Calculated properties

When Sr3MnO5 in I4/mcm is calculated with r²SCAN+U (remark: has imaginary modes), the most imaginary phonon frequency is -128 cm-1, the highest phonon frequency is 831 cm-1 and the highest longitudinal phonon frequency at gamma is 818 cm-1.
We ran r²SCAN on Ca2VN3 in Cmce (remark: has imaginary modes) and found that its most imaginary phonon frequency is -82 cm-1 and its highest phonon frequency is 997 cm-1.
When MnSe2I12 in C2/m, #12 is calculated with r²SCAN+U+rVV10 (remark: has imaginary modes), the most imaginary phonon frequency is -91 cm-1.
When Ba3Ga2HfO8 in P-3m1, #164 is calculated with r²SCAN (remark: has imaginary modes), the most imaginary phonon frequency is -95 cm-1, the highest phonon frequency is 824 cm-1 and the highest longitudinal phonon frequency at gamma is 821 cm-1.
When BaZnTi2O6 in C2/c is calculated with r²SCAN (remark: has imaginary modes), the most imaginary phonon frequency is -11 cm-1, the highest phonon frequency is 891 cm-1 and the highest longitudinal phonon frequency at gamma is 891 cm-1.
When Rb2LaNb2O7Cl in P4/mmm, #123 is calculated with r²SCAN (remark: has imaginary modes), the most imaginary phonon frequency is -124 cm-1 and the highest phonon frequency is 930 cm-1.
We ran r²SCAN on Li5NbO5 in C2/m, #12 (remark: has imaginary modes) and found that its most imaginary phonon frequency is -19 cm-1, its highest phonon frequency is 852 cm-1 and its highest longitudinal phonon frequency at gamma is 822 cm-1.
We ran r²SCAN on SrMgF4 in Cmcm, #63 (remark: has imaginary modes) and found that its most imaginary phonon frequency is -112 cm-1, its highest phonon frequency is 653 cm-1 and its highest longitudinal phonon frequency at gamma is 653 cm-1.